Calculated properties

When an In dopant on a Hf site in ferroelectric orthorhombic HfO2 (charge +1, spin 1, about C1 symmetry, nucleus: O with 2 Hf at 2.12 to 2.18 Å, 1 In at 2.33 Å and 1 O at 2.42 Å, with the most spin) is calculated with HSE (remark: a lower, rearranged state exists; the electron may be partly the host's own), the p-orbital spin population in the atom's PAW sphere is 0.597 electrons.